amorphous InGaZnO4 of low density (4.75 g/cm³), O atom (bonded to 2 In, 1 Ga and 1 Zn; 3.64 Å from the defect) at interstitial H (charge -1; as a hydroxyl; nearest metals Zn at 2.4 Å, In at 2.6 Å, In at 2.6 Å, In at 2.9 Å and Zn at 3.2 Å) by r2SCAN (remark: not checked against measurements; a learned potential made the glass; it may ionize in a larger cell; metals trap two of the electrons, and in HSE06 such forms are almost never as stable as charge +1; without the cell's charged background, about 0.2 eV higher per unit of positive charge; with the core hole its sign may differ) => initial-state O 1s binding energy relative to the average for oxygen in the defect-free film 0.29 eV, initial-state O 1s core-level binding energy shift relative to the same atom in the defect-free structure -0.05 eV